Compound  Space group  System  Theory  Remark  Overall reaction energy per atom removed [eV]
MgF2 surface with (110) orientation  -  reaction Mg* + 2 F* + Hacnac(g) → Mg vacancy + MgF(acnac)(g) + HF(g) (acnac = 4-iminopent-2-en-2-olate) at a top Mg atom (originally bonded to 5 F), 1.58 nm² cell  r²SCAN+rVV10  this method missed its lab check on which materials etch  5.57
β-phase PbF2(111)  -  reaction Pb* + 2 F* + 2 Zn(C2H5)2(g) → Pb vacancy + Pb(C2H5)2(g) + 2 ZnF(C2H5)(g) at a top Pb atom (originally bonded to 7 F), 1.35 nm² cell  HSE06-D3(BJ)//r²SCAN+rVV10  r2SCAN+rVV10 missed its lab check on which materials etch; may include a rearrangement of the surface; the vacancy's form may be peculiar to r2SCAN+rVV10  3.67
α-AlF3 (11-20)  -  reaction Al* + 3 F* + 2 CO(g) → Al vacancy + AlF3(CO)2(g) at a top Al atom (originally bonded to 5 F), 1.39 nm² cell  RPBE//r²SCAN+rVV10  not checked against measurements  1.52
bulk MgCl2  R-3m  etch reaction MgCl2(s) + CH3SH(g) → MgCl(SCH3)(g) + HCl(g)  rev-vdW-DF2//r²SCAN+rVV10  only r2SCAN+rVV10 has a lab check's verdict  3.25